Computed values

r²SCAN ΔSCF on r²SCAN+rVV10 geometries predicts that a Ru atom (bonded to 3 Ti of the surface) of reacted RuO4 (split into Ru (on Ti) and 4 × O (on Ti)) on bare TiN(111), ending in Ti (adsorption density 1.08 nm⁻²) (remark: not checked against measurements; other products may be lower; less sure for a transition metal in a compound) has a XPS chemical shift of Ru 3d5/2 vs. Ru bonded to 4 O in RuO4(g) (adsorbate-free surface work function added) of -12.07 eV, an initial-state Ru 3d5/2 binding energy shift (vs. Ru bound to 4 O in gaseous RuO4, work function of the adsorbate-free surface added) of -7.99 eV and a final-state (FS) term of the Ru 3d5/2 CLS (ref. Ru bound to 4 O in RuO4 gas, adsorbate-free surface WF added) of -4.08 eV.

RPBE ΔSCF on r²SCAN+rVV10 geometries gives a surface Ru atom (bonded to 9 Ru, and to 2 C and Ru of the adsorbate; 0.1 Å above the adsorbate-free surface's top heavy atom) beside intact adsorbed (benzene)(1,3-cyclohexadiene)ruthenium on pristine Ru(0001) (adsorption density 0.99 nm⁻²) (remark: its lab check passed, but had no case like this; partly dissociated, with a bond stretched by over 18%) a Ru 3d5/2 CLS relative to the substrate component of -0.30 eV.

r²SCAN ΔSCF on r²SCAN+rVV10 geometries gives a Ru atom (bonded to 4 O, and to O of the surface) of intact adsorbed RuO4 on clean hexagonal La2O3(0001) (adsorption density 0.83 nm⁻²) (remark: not checked against measurements; a little less sure, as it converged slowly; less sure for a transition metal in a compound) a shift in Ru 3d5/2 core ionisation energy relative to ruthenium attached to 4 O in RuO4 gas of -4.47 eV and a Ru 3d5/2 core-level shift minus its initial-state part, relative to Ru bonded to 4 O in gas-phase RuO4 of -3.64 eV.

HSE06 ΔSCF on r²SCAN+rVV10 geometries gives a Ru atom (in a molecule with no bond to the surface; bonded to 10 C) of intact adsorbed Ru(EtCp)2 on hydroxylated monoclinic HfO2(-111) surface (2.3 terminal OH/nm², 2.3 bridging OH/nm²) (adsorption density 0.76 nm⁻²) (remark: not checked against measurements; less sure for a transition metal in a compound) a core-level Ru 3d5/2 binding-energy shift (relative to Ru bonded to 10 C in gaseous Ru(EtCp)2) of -0.28 eV.

r²SCAN ΔSCF on r²SCAN+rVV10 geometries predicts that a Ru atom (in a molecule with no bond to the surface; bonded to 10 C) of intact adsorbed (benzene)(1,3-cyclohexadiene)ruthenium on hydroxyl-covered (0001) face of alpha-Al2O3 bearing 15.3 bridged OH groups per square nanometre (adsorption density 0.73 nm⁻²) (remark: not checked against measurements; less sure for a transition metal in a compound) has a core-level Ru 3d5/2 binding-energy shift (relative to Ru bonded to 10 C in gaseous Ru(C6H6)(chd)) of -0.92 eV, an initial-state part of the Ru 3d5/2 shift (relative to Ru bonded to 10 C in gaseous Ru(C6H6)(chd)) of -0.23 eV and a final-state (screening) part of the Ru 3d5/2 shift (relative to Ru bonded to 10 C in gaseous Ru(C6H6)(chd)) of -0.69 eV.

RPBE ΔSCF on r²SCAN+rVV10 geometries gives a Ru atom (in C10H9Ru; bonded to 10 C, and to Pt of the surface) of the adsorbed product of the step RuCp2 → C10H9Ru* + H* (RuCp2 dissociates at a C-H bond of a ring) on Pt(111)-(2×2) with 0.25 ML of O in fcc sites (adsorption density 0.94 nm⁻²) (remark: not checked against measurements; the program warned about the relaxation's electronic state; the product may have lower forms; less sure for a transition metal in a compound) a core-level Ru 3d5/2 binding-energy shift (relative to Ru bonded to 10 C in gaseous RuCp2, after adding the adsorbate-free surface's work function) of 0.40 eV.

r²SCAN ΔSCF on r²SCAN+rVV10 geometries predicts that a surface Ru atom (bonded to 6 Al and 4 Ru, and to C of the adsorbate; 0.1 Å above the adsorbate-free surface's top heavy atom) beside intact adsorbed NiCp2 on RuAl(110) (clean surface) (adsorption density 1.00 nm⁻²) (remark: its lab check passed, but had no case like this; partly dissociated, with a bond stretched by over 18%) has a Ru 3d5/2 CLS relative to the substrate component of 0.09 eV, an initial-state Ru 3d5/2 chemical shift referenced to the substrate signal of 0.21 eV and a final-state relaxation term in BE(Ru 3d5/2) − BE(substrate Ru 3d5/2) of -0.12 eV.